First-principles data

Within DD-PBE0, interstitial H in amorphous In-Ga-Zn oxide (In:Ga:Zn = 2:1:2) (161-atom sample no. 5) (remark: a learned potential made the glass; the activation energy is too high, to judge by measurements) is found to have a long-range migration barrier from the deepest site (charge +1) of 1.47 eV.